Computed values

1. Si<sub>2</sub>CN<sub>4</sub>(100) deposited on NbO<sub>2</sub>(101): r²SCAN+rVV10 with HSE06 band edges valence band step from NbO<sub>2</sub> to Si<sub>2</sub>CN<sub>4</sub> -1.42 eV, conduction band step from NbO<sub>2</sub> to Si<sub>2</sub>CN<sub>4</sub> 2.83 eV
2. Ba0.5Pb0.5Hf0.25Ti0.75O3/PbSn0.25Ti0.75O3 on BiSc0.75In0.25O3(001): a dielectric-dependent hybrid + spin-orbit coupling (remark: this method failed a lab check: barrier for electrons) conduction band step from Ba<sub>0.5</sub>Pb<sub>0.5</sub>Hf<sub>0.25</sub>Ti<sub>0.75</sub>O<sub>3</sub> to PbSn<sub>0.25</sub>Ti<sub>0.75</sub>O<sub>3</sub> 0.0397 eV
3. ScB<sub>2</sub>(11-20)/Ba<sub>4</sub>As<sub>2</sub>O(001) interface: r²SCAN+rVV10 (remark: this method failed a lab check: work of separation) work of separation (WoS) 1.08 J/m^2
4. In(101)/PdTe(10-10) interface: r²SCAN+rVV10 work of separation (WoS) 1.13 J/m^2, minimum interfacial distance 2.70 Å, contact potential difference Φ(In) − Φ(PdTe) -0.981 eV
5. MoSe<sub>2</sub>(0001) deposited on MgV<sub>2</sub>O<sub>6</sub>(001): r²SCAN+rVV10 with HSE06 band edges valence band step from MgV<sub>2</sub>O<sub>6</sub> to MoSe<sub>2</sub> 2.56 eV, conduction band step from MgV<sub>2</sub>O<sub>6</sub> to MoSe<sub>2</sub> -0.0191 eV
6. MgAg(100)/Ru(0001) interface, lattice match 2: r²SCAN+rVV10 work of separation (WoS) 2.90 J/m^2, minimum interfacial distance 2.67 Å, contact potential difference Φ(MgAg) − Φ(Ru) -1.70 eV
7. La<sub>2</sub>SiO<sub>5</sub>(−101) (X1 oxyorthosilicate structure) with a Mo(110) overlayer: r²SCAN+rVV10 equilibrium interface separation d<sub>eq</sub> 1.71 Å
8. Mg0.25Zn0.75O/ZnO on GaN(10−10): HSE06 + spin-orbit coupling (remark: this method failed a lab check: barrier for holes) valence band step from ZnO to Mg<sub>0.25</sub>Zn<sub>0.75</sub>O -0.237 eV
9. I4/mmm CaO2(001) on P-4m2 InGaAs2(100) [zincblende (110)], fit 2: r²SCAN+rVV10 with HSE06 band edges valence band step from InGaAs<sub>2</sub> to CaO<sub>2</sub> -1.73 eV, conduction band step from InGaAs<sub>2</sub> to CaO<sub>2</sub> 2.82 eV
10. Pm-3n Mo3Ga(111) on Fm-3m Cu(111), fit 3: r²SCAN+rVV10 work of separation (WoS) 3.58 J/m^2, minimum interfacial distance 2.55 Å, contact potential difference Φ(Mo<sub>3</sub>Ga) − Φ(Cu) -0.822 eV
11. AlGaO<sub>4</sub>Zn [Imma, #74]: r²SCAN theoretical density 5.44 g/cm3, ΔE vs. competing phases 8 meV/atom, cohesive energy 5.20 eV per atom
12. V<sub>2</sub>AlC(0001)/MgB<sub>2</sub>(10-11) interface: r²SCAN+rVV10 work of separation (WoS) 4.07 J/m^2, minimum interfacial distance 2.07 Å, contact potential difference Φ(V<sub>2</sub>AlC) − Φ(MgB<sub>2</sub>) 1.26 eV
13. Ag(100) contact to CaSe(100): r²SCAN+rVV10 with HSE06 band edges (remark: this method failed a lab check: a barrier's change between two metals on one substrate) electron barrier height 0.907 eV, hole barrier height 1.94 eV
14. IrSi on GaSb(110): r²SCAN with HSE06 band edges (remark: this method failed a lab check: a barrier's change between two contacts on one III–V crystal; this method failed a lab check: a barrier's change between two nitrides or other such compounds on Si or Ge) electron barrier height 0.216 eV, hole barrier height 0.322 eV
15. P-3m1 Ta2C(0001) on Pnma Ir2Si(001): r²SCAN+rVV10 work of separation (WoS) 5.49 J/m^2, minimum interfacial distance 2.52 Å, contact potential difference Φ(Ta<sub>2</sub>C) − Φ(Ir<sub>2</sub>Si) -0.0215 eV
16. Fm-3m Ag(100) on P63/mmc CuAlO2(10-10): r²SCAN+rVV10 minimum interfacial distance 2.48 Å, interface dipole 0.476 eV
17. Pt(111)/NaTlO<sub>2</sub>(10-14) interface: r²SCAN+rVV10 (remark: this method failed a lab check: work of separation) work of separation (WoS) 1.34 J/m^2
18. IrSi(011)/Dy<sub>2</sub>O<sub>3</sub>(110) interface: r²SCAN+rVV10 (remark: this method failed a lab check: work of separation) work of separation (WoS) 1.82 J/m^2
19. Co<sub>2</sub>FeAl(111)/CaO<sub>2</sub>H<sub>2</sub>(0001) interface: r²SCAN+rVV10 (remark: this method failed a lab check: work of separation) work of separation (WoS) 0.986 J/m^2
20. GaAs–AlAs<sub>1−x</sub>Sb<sub>x</sub> (x = 0.1875) heterointerface, coherently strained to (001)-oriented GaAs: HSE06 + spin-orbit coupling conduction band step from GaAs to AlAs<sub>0.8125</sub>Sb<sub>0.1875</sub> 0.0484 eV, valence band step from AlAs<sub>0.8125</sub>Sb<sub>0.1875</sub> to GaAs 0.182 eV, computed band gap of GaAs 1.30 eV, computed band gap of AlAs<sub>0.8125</sub>Sb<sub>0.1875</sub> 1.54 eV
21. In<sub>x</sub>Al<sub>1−x</sub>P (x = 0.875)–In<sub>x</sub>Ga<sub>1−x</sub>As (x = 0.125) heterointerface, coherently strained to (110)-oriented In<sub>0.875</sub>Al<sub>0.125</sub>P: HSE06 + spin-orbit coupling conduction band step from In<sub>0.875</sub>Al<sub>0.125</sub>P to In<sub>0.125</sub>Ga<sub>0.875</sub>As -0.410 eV, valence band step from In<sub>0.125</sub>Ga<sub>0.875</sub>As to In<sub>0.875</sub>Al<sub>0.125</sub>P -0.585 eV, computed band gap of In<sub>0.875</sub>Al<sub>0.125</sub>P 1.66 eV, computed band gap of In<sub>0.125</sub>Ga<sub>0.875</sub>As 0.670 eV
22. InP(110) deposited on Y<sub>3</sub>Al<sub>5</sub>O<sub>12</sub>(110): r²SCAN+rVV10 with HSE06 band edges valence band step from Y<sub>3</sub>Al<sub>5</sub>O<sub>12</sub> to InP 2.63 eV, conduction band step from Y<sub>3</sub>Al<sub>5</sub>O<sub>12</sub> to InP -2.23 eV
23. BaTiF<sub>6</sub>(11-20)/hexagonal MoTe<sub>2</sub>(0001) interface: r²SCAN+rVV10 work of separation (WoS) 0.230 J/m^2, minimum interfacial distance 3.16 Å, interface dipole 0.0281 eV
24. N-doped Ag at 550 K: r²SCAN ΔG<sub>seg</sub> (bulk → GB) -0.269 eV, solute segregation energy at the strongest trapping site -0.578 eV, solute-induced volume change ΔV per solute atom 11.4 Å3